DFT results

Within HSE, the (010) surface of Hf₂ZrIn₃ intermetallic (Cmmm, orthorhombic) (19.7 Å thick film) (remark: doubtful) is found to have an electronic DOS in a window of about ±0.2 eV centered on the Fermi energy of 0.500 states/eV per atom.

Within HSE12, the (112̄0) surface of cesium silver gold telluride Cs₂AgAuTe₂ (P6̄m2, hexagonal) (4.7 Å thick film) is found to have a valence band maximum below the vacuum level of 4.32 eV.

Within DFT-LDA, an atomically thin sheet of Ta₂CSb₂ (R3̄m, rhombohedral) (N = 2 layers) is found to have a calculated energy gap of 0.00 eV.

Within r²SCAN, the (11-20) surface of VGaO2 (R-3m) (5.5 Å film) is found to have a γ_surf of 1.06 J m⁻².

Within r2SCAN+SOC, a neutral N vacancy (next to 3 Hf and 3 Zr) in Hf3ZrC3N (Cm) (48-atom cell, from the pure elements) (remark: doubtful: it includes the strain energy of another functional's geometry) is found to have an E_form of 3.41 eV.

Within HSE, the (110) surface of MgZrPd₂ intermetallic (P4/mmm, tetragonal) (6.8 Å thick film) (remark: doubtful: it includes the strain energy of another functional's geometry) is found to have a γ_surf of 1.24 J m⁻².

CoAuSn₄ intermetallic (R3̄m, rhombohedral) was studied in GGA-PBEsol, where its bulk modulus B equals 90 GPa.

Mn₂FeNi intermetallic (I4̄m2, tetragonal) was studied in GGA-PBEsol (remark: doubtful), where its bulk modulus B equals 182 GPa.

Within GGA-PBEsol, the (101̄0) surface of V₃Mo₂Cr₄ intermetallic (P3̄m1, trigonal) (10.8 Å thick film) is found to have an electronic DOS in a window of about ±0.2 eV centered on the Fermi energy of 0.863 states/eV per atom.

Within SCAN+rVV10, Sb2Te2Se3 (C2/m) is found to have a heat of formation of -0.02 eV atom⁻¹.

Within HSE, an atomically thin sheet of ScSbSe₃ (R3m, rhombohedral) (layer count 1) (remark: doubtful) is found to have an electron affinity of 4.94 eV.

Within r²SCAN, the point defect N_Sn (next to 2 Si and 2 Sn) in SiSn (P1, triclinic) (1/16 substitution) is found to have a substitution energy of 0.35 eV.

the uranium molybdenum oxide UMo₂O₆ (C2/m, monoclinic) was studied in HSE, where its maximum atom-resolved spin moment equals 1.678 μB.

The (001) surface of europium platinum germanide EuPtGe (P2₁3, cubic) (12.9 Å thick film) was studied in r²SCAN, where its γ_surf equals 1.18 J m⁻².

the hafnium titanium palladium antimonide Hf₅TiPdSb (Pmm2, orthorhombic) was studied in GGA-PBEsol, where its heat of formation equals -0.32 eV atom⁻¹.

the tin hafnium sulfide SnHfS₃ (Pnma, orthorhombic) was studied in PET-OMAD-S (machine-learned potential), where its heat of formation equals -1.17 eV atom⁻¹.